At the r2SCAN+rVV10//rev-vdW-DF2 level, solid Cr(C8H11)2 (C8H11 has SMILES CC1(C)C=C[CH-]C=C1) (molecular crystal, space group P212121, 4 formula units per primitive cell) (remark: the same calculation in rev-vdW-DF2 missed its lab check on differences between like compounds) shows an E_sub (no ZPE or thermal corrections) of 97.6 kJ/mol and an estimated sublimation enthalpy ΔH_sub at 298 K (static ΔE_sub − 2RT) of 92.7 kJ/mol.

According to rev-vdW-DF2, the band of the Si-O stretch of O bonded to Hf and Si (the lower in wavenumber of 2 such; one mode per cell) at the reacting site after the step (O)2Hf(NEtMe)2* + H2O → (O)2Hf(NEtMe)(OH)* + HNEtMe (earlier: Hf(NEtMe)4 binds at O-H and loses NEtMe as HNEtMe, then the grafted group loses NEtMe as HNEtMe to another O-H) on a-SiO2 with 4.1 surface OH sites per nm² (lateral cell size 1.5 nm²) (remark: not checked against measurements; one small patch, and a learned potential made the glass; the product may have lower forms) has an IIR per cell (E ⊥ surface) of 11 km/mol.

At the r2SCAN+rVV10 level, a lone Mn adatom on TiN(111) with O filling all the sites that the next N layer would occupy (no reaction with the surface) (remark: this method missed its lab check; an idealized termination) shows a binding energy relative to the free atom (positive = bound) of 2.72 eV.

According to HSE06 + transition-state theory with a kT/h prefactor, an unsaturated bond on a Ga atom bonded to three As atoms, close to the interface of HfO2 on GaAs(110) (1.0 Å into the GaAs from interface 1, the upper (110) face of GaAs against HfO2, total charge 0, reaction: Ga-H → bare Ga + H in a nearby bond) (remark: one path at one site in one model; the bonds that change differ from those named; not checked against measurements) has a log10(kf/s⁻¹) with zero-point energy correction at 125 °C of -9.2, a log10(kf/s⁻¹) with zero-point energy correction at 400 °C of 0.0, a log10 of the reverse-reaction rate per second with zero-point vibrational energy correction, 125 °C of 5.6 and a log10 of the reverse-reaction rate per second with zero-point vibrational energy correction, 400 °C of 8.8.

According to HSE06 ΔSCF on r2SCAN+rVV10 geometries, a C atom (in C9H24HfN3; bonded to 2 H, N and C; one of 3 alike) of the adsorbed product of the step O-H* + Hf(NEtMe)4 → O-Hf(NEtMe)3* + HNEtMe on hydroxylated monoclinic (-111) ZrO2 with surface densities of 2.3 × 10¹⁴ cm⁻² terminal OH, 2.3 × 10¹⁴ cm⁻² bridging OH and 2.3 × 10¹⁴ cm⁻² H2O (adsorbed at an areal density of 0.75/nm²) (remark: not checked against measurements; the product may have lower forms) has a XPS chemical shift of C 1s vs. C bonded to 2 H, N and C in Hf(NEtMe)4(g) of -0.82 eV.

According to PBEsol, a perovskite (CaTiO3)_8 cell with Bi occupying 2 of the Ca positions and 1 more left vacant (stress-free Pm cell, most stable ordering found, pseudocubic frame with a ≤ b ≤ c, single-domain state at 0 K, strain held fixed) (remark: the same calculation in r2SCAN+rVV10 missed its lab check; the perovskite cell's tilts and polarity may come from its cation order; the cell is polar, so this may be a frozen ferroelectric's response; r2SCAN+rVV10 overestimates undoped CaTiO3's permittivity) has a smallest eigenvalue of the static dielectric tensor of 102, an intermediate principal static dielectric constant of 223 and a largest principal static dielectric constant of 280.

At the r2SCAN level, Sb on Si's site next to interstitial N in diamond cubic Si in Fd-3m (in its lowest form at each charge) (remark: one charge would lose its carrier to a band) shows a transition level ε(+2/+1) measured from the VBM of -0.08 eV, a pressure dependence of the (+2/+1) level above EV, d(ET − EV)/dP of -10 meV/GPa and a d[EC − ε(+2/+1)]/dP of -8 meV/GPa.

According to HSE06 on r2SCAN geometries, MgZnO2 (Pmc2₁) with 12.5% Zr substitution for Mg (2.6×10²¹ cm⁻³) (ordered alloy host, neutral periodic dopants, undoped r2SCAN lattice kept, Wyckoff site symmetry m, no SOC) (remark: not checked against measurements; the host is distorted throughout the cell; another form is close in energy, and other methods may prefer it) has a calculated first moment of the lowest in-gap impurity band above the VBM of 0.13 eV, a calculated EIB,bottom − EV for the lowest impurity band in the gap of 0.03 eV, a calculated top of the lowest impurity band in the gap above the valence band edge of 0.21 eV, an occupation of the lowest impurity band in the band gap of 100 %, a share on Zr of the lowest impurity band in the gap of 0.0 % and a Zr-neighbor share of the lowest in-gap impurity band of 3 %.

At the LC-ωPBE-D3(BJ)/SMD//B3LYP-D4 with no outer waters level, the aqueous conversion of [Au(C2H3O2)2(H2O)2]⁺ (square planar, singlet, ligand bound by 2 carboxyl O) to [Au(C2H3O2)(C2H4O2)(OH)(H2O)]⁺ (square planar, singlet, ligand bound by 2 carboxyl O, protonated at carboxyl O) (balanced by liquid water; ligand, in any protonation state: acetate) (remark: not checked against measurements) shows a ΔG°(25 °C) of 16.3 kJ/mol.

At the DLPNO-CCSD(T)/CBS//B3LYP-D4 plus ωB97M-V/SMD solvation level, the aqueous reaction HOCl + H16O2Si10 (SMILES O[Si]1(O)[SiH]2[SiH2][SiH]3[SiH2][SiH]([SiH2]2)[SiH2][SiH]1[SiH2]3) → HCl + H16O3Si10 (SMILES O[Si]1(O)O[SiH]2[SiH2][SiH]3[SiH2][SiH]([SiH2]2)[SiH2][SiH]1[SiH2]3) (undissociated molecules at 1 mol/L in pure water, no explicit solvent) (remark: checked against only a few measurements) shows a Gibbs free energy of reaction at 25 °C of -431.9 kJ/mol.

At the PBEsol level, vacancy-compensated Y-doped Pca2₁ ZrO2, Y on 12.5% of cation sites and vacancies on 3.12% of O sites ((001)-oriented film at +2% epitaxial strain, biaxial, one Zr28Y4O62 special quasirandom structure, uniform switching in which polar layers become spacers and vice versa) (remark: the same calculation in r2SCAN+rVV10 missed its lab check; a more distorted form of the stress-free polar phase is lower; real films switch at far lower fields) shows an intrinsic coercive field from the maximum slope of the switching path, forward of 10.3 MV/cm and an intrinsic coercive field from the maximum slope of the switching path, backward of 5.0 MV/cm.

At the harmonic transition-state theory on optB88-vdW//rev-vdW-DF2 level, the transfer of one hydrogen atom from H2O* to the surface, leaving OH*, on Mo(321) initially covered with 2.4 Cp rings/nm² (simulation cell of 1.67 nm² in the surface plane) (remark: the same calculation in rev-vdW-DF2 missed its lab check on clean surfaces' barriers; the layer has a lower arrangement that the search missed; any barrier to entering the layer is left out) shows a base-10 logarithm of the reaction probability per incident gas molecule at 300 °C, if not blocked by the layer of -0.2.

At the r2SCAN on HSE06 geometries level, a lanthanum atom occupying a zirconium lattice site complexed with an yttrium atom occupying a zirconium lattice site (LaZr–YZr) in ZrSiO4 in I4_1/amd (charge 0, spin 1, about C1 symmetry, nucleus: La with 8 O at 2.30 to 2.48 Å, part of the defect, 4.85 Å from the atom with the most spin) (remark: the defect's images may have set the spin's place; the isotropic part lacks core polarization) shows a ¹³⁹La Fermi contact hyperfine coupling of 28.3 MHz and a lanthanum-139 axial hyperfine parameter b (with A∥ = a + 2b) of 17.0 MHz.

At the rev-vdW-DF2 level, the reaction CH2NH* → CH2* + NH* on Al/Ru-terminated RuAl(110) (remark: this method missed its lab check) shows an ETS − EIS, with the adsorbed reactant as initial state of 1.16 eV and an apparent activation barrier, referenced to the gas-phase reactant of -0.77 eV.

According to r2SCAN, an O atom (bonded to 2 Ga and 1 Zn; 3.75 Å from the defect) at interstitial H (charge +1; as a hydroxyl; nearest metals Ga at 2.5 Å, Zn at 2.5 Å, Zn at 2.8 Å, Ga at 3.0 Å and Zn at 3.3 Å) in amorphous Ga-Zn oxide (Ga:Zn = 1:2) (remark: not checked against measurements; a learned potential made the glass; includes a lasting rearrangement of the glass; without the cell's charged background, about 0.2 eV higher per unit of positive charge; with the core hole its sign may differ) has an O 1s XPS binding energy shift (initial-state approximation) referenced to the mean of all O sites in the defect-free film of 0.19 eV and a defect-induced initial-state shift in the O 1s binding energy of the same atom of 0.18 eV.

According to PBEsol, an ordered alloy with Ge on 1 of 8 Ga sites in GaAs in F-43m (neutral Ga7GeAs8 cell of symmetry F-43m, in shear on (111) along [11-2], other stresses relaxed) (remark: not checked against measurements; another distortion may set in much earlier; earlier instabilities weren't tested) has an ideal shear strength (ISS) taken as the first peak in true stress of 4.10 GPa, a critical engineering shear strain at the stress peak of 33.4 % and a solute-induced relative change in the ideal shear strength (ISS) of the host of -18.7 %.

At the rev-vdW-DF2 level, CH3CH(CH3)NH adsorbed on the Co/Si-terminated CoSi2(110) surface shows a net Bader charge of the adsorbate of -0.77 e, an adsorption-induced work function change at a coverage of one adsorbate per 1.21 nm² of -0.70 eV and a highest harmonic wavenumber of the adsorbate of 3253 cm⁻¹.

At the PBEsol on rescaled r2SCAN geometries level, the Mn_Ru + N_i defect complex in Ru in P6_3/mmc (96-site supercell, pair separation 1.90 Å, 2 common host neighbors, N coordinated by 5 Ru) (remark: not checked against measurements; the functionals find different magnetic states) shows an E_bind (> 0 attractive, < 0 repulsive) of 0.588 eV.

At the DD-RSH-CAM level, interstitial C in orthorhombic YF3 in Pnma (remark: a lower state may be missing; the host's gap may be too wide; the guest may have taken a host atom's site; this method missed its lab check) shows a transition level ε(−3/−4) measured from the VBM of 10.31 eV and a transition level ε(−3/−4) measured down from the CBM of 3.20 eV.

According to r2SCAN, a carbon antisite on the silicon site complexed with a silicon vacancy (CSi–VSi) in 4H-SiC (hk configuration on Si sites, total magnetic moment 2 μ_B for q = -2 and 1 μ_B for q = -3) (remark: the spin is unsure) has a mass-weighted atomic displacement between the relaxed -2 and -3 charge states of 0.61 amu^½ Å and a largest atomic displacement between the -2 and -3 charge states of 0.06 Å.

At the ωB97X-D3(BJ) level, the gas-phase exchange PtH(CH3)(cod) + SiH4 = PtH2(cod) + SiH3CH3 (cod: 1,5-cyclooctadiene) shows a ΔSTS (298 K, 1 bar, singlet, step 2 of 2, vs. separated reactants) of -167.9 J/(mol K) and a ΔE_ZPE (separated reactants → transition state of singlet step 2 of 2) of 8.9 kJ/mol.

According to LAK on r2SCAN geometries, InP (F-43m) at a substitutional Y doping level of 3.1×10²⁰ cm⁻³ (In-site dopant fraction x = 1.56%) (periodically arranged neutral impurities, cell dimensions from r2SCAN+rVV10 for the undoped crystal, no spin-orbit interaction) (remark: not checked against measurements) has a mean E − E_VBM of the Y d level in the CB of 2.76 eV, an onset of the Y d band within the conduction band, measured from the valence band top of 2.55 eV, an energy above the valence band edge of the top of the Y d level in the conduction band of 2.90 eV, an occupancy of the Y d level in the conduction band of 0.0 % and an Y character of the Y d level in the conduction band of 40 %.

According to optB88-vdW//rev-vdW-DF2, Me-amd adsorbed on Co(0001) (Me-amd: N,N'-dimethylacetamidinate) (remark: the same calculation in rev-vdW-DF2 missed its lab check) has a formation energy referenced to gas-phase CH4, NH3 and H2 of 3.04 eV.

At the transition-state theory on r2SCAN+rVV10 level, the ligand transfer O* + SOBr2 → O-SOBr* + Br*, which hands Br to a top In atom (originally bonded to 5 O) on clean (111) surface of bixbyite In2O3 (lateral cell area of 1.78 nm²) (remark: not checked against measurements; the barrier may be largely the molecule's release from another site) shows a log10 of the rate constant (s⁻¹) from the adsorbed state at 150 °C of 6.9, a log10 of the rate constant (s⁻¹) from the adsorbed state at 250 °C of 8.1 and a log10 of the rate constant (s⁻¹) from the adsorbed state at 350 °C of 8.9.